Calculated properties

* Mg3Ag2Au2 (C2/m): r²SCAN 4d-projected local density of states at the Fermi level per eV per silver atom 0.029, 5d-projected local density of states at the Fermi level per eV per gold atom 0.047
* K3Na2TcO6 (C2/m): r²SCAN volume per atom 14.2 Å³ per atom
* Ba2Au4GaSi3 (P-4m2): r²SCAN electric field gradient (EFG) Vzz at barium nuclei 3.35 ×10²¹ V/m², η of the EFG at Ba 0.35, absolute value of the nuclear quadrupole coupling constant of barium 19.1 MHz, highest pure quadrupole resonance frequency of barium 9.77 MHz, electric field gradient (EFG) Vzz at gallium nuclei -4.89 ×10²¹ V/m², η of the EFG at Ga 0.00
* BaCaLaBiO6 (P-1): r²SCAN me* 0.66 mₑ